Simulation summary

Within optPBE-vdW, Cd₄Sn₈Zn₄O₁₅N [Cm] (remark: doubtful) is found to have a largest spin moment on one atom of 0.060 μB.

Bi at the Sn position in 2H-tin disulfide [P3̄m1] (1 of 9 replaced) was studied in optB88-vdW (remark: doubtful), where its net spin moment of the cell equals 0.000 μB and its largest spin moment on one atom equals 0.000 μB.

The (11-20) surface of Y2C [P-3m1] (8.9 Å film) was studied in GGA-PBEsol, where its density of states within about 0.2 eV of the Fermi level equals 0.848 states/eV per atom.

The (010) surface of CdHg2Zn2Se5 [Imm2] (8.3 Å film) was studied in HISS, where its computed band gap equals 1.97 eV.

The (010) face of Cd₂HgSeTe₂ [Cm] (9.0 Å thick) was studied in HSE, where its surface energy equals 0.20 J/m2.

Ta substituting for W in WZn6 [Fm-3m] (1 in 4) was studied in r²SCAN, where its lattice constant a equals 7.649 Å, its mean distance from the doped site to its 12 nearest neighbours equals 2.735 Å and its change in volume per atom equals 1.342 %.

CaAlAsO [P63mc] was studied in r²SCAN (remark: doubtful), where its mean electron mass equals 0.32 m_e.

Within GGA-PBEsol, neutral antisite Mg on the Al sublattice (site 3 of 6) in MgAl₁₀O₁₆ [R3m] (27-site supercell) is found to have a net spin moment of the cell of 1 μB and a largest spin moment on one atom of 0.108 μB.

PdSn5 [Fmmm] was studied in LDA, where its density of states within about 0.4 eV of the Fermi level equals 0.424 states/eV per atom.

Within r2SCAN+D3(BJ), Hf2Sn2S3Se5 [P3m1] is found to have a lattice constant a of 3.736 Å and a lattice constant c of 24.47 Å.

MnPd3Pt2 [C2] was studied in PET-OMat-S (machine-learned potential) (remark: not the ground state), where its transverse speed of sound in a polycrystal equals 1.974 km/s and its elastic Debye temperature equals 265.5 K.

Within GGA-PBEsol, a (010) thin film of TiRu₃Al₂ (roughly 13 Å in thickness, corresponding to a {110} face of the cubic parent) is found to have a lattice constant a of 3.020 Å, a lattice constant b of 4.230 Å, a mean distance to the nearest neighbour of 2.565 Å and a height between the outermost atoms of 10.51 Å.

Within GGA-PBEsol, the (112̄0) face of ZnAlPS [R3m] (9.6 Å thick) is found to have a surface energy of 0.75 J/m2.

Neutral antisite Sn on the Sr sublattice (7-fold site) in Sr₂SnS₃Se [Ama2] (28-site supercell) was studied in r²SCAN, where its computed widest gap near the Fermi level equals 2.336 eV and its computed gap between filled and empty levels equals 2.336 eV.

The (010) surface of Ni2GeSi [Pmc21] (5.6 Å film) was studied in LDA, where its density of states within about 0.2 eV of the Fermi level equals 0.641 states/eV per atom.

ordered Ta₁.₅Nb₁.₅Pt [R32] was studied in r2SCAN+SOC, where its density of states within about 0.4 eV of the Fermi level equals 0.936 states/eV per atom.